DFT results

Compound & Case & Method & Remark & ¹⁷O quadrupolar coupling constant C_Q [MHz] \\
\hline
amorphous InGaZnO4 (cooled at 270 K/ps) & O atom (bonded to 2 Ga and 1 Zn; 3.01 Å from the defect) at an O vacancy holding one H (charge -1; as H on metal; the missing O was bonded to 2 In and 1 Ga; nearest metals Zn at 1.7 Å, In at 2.0 Å, In at 2.5 Å, Zn at 3.0 Å and Ga at 3.5 Å) & LAK on r2SCAN geometries & such values missed their lab check; a learned potential made the glass; it may ionize in a larger cell; metals trap two of the electrons, and in HSE06 such forms are almost never as stable as charge +1; the sign means little, as η is near 1 & 2.94 \\
amorphous phase of In-Ga-Zn-O with 1:1:4 cation stoichiometry & O atom (bonded to 1 In, 1 Ga and 2 Zn at 1.84 to 2.11 Å), no defects, quench #4 & HSE06 on r2SCAN geometries & such values missed their lab check; a learned potential made the glass & -1.73 \\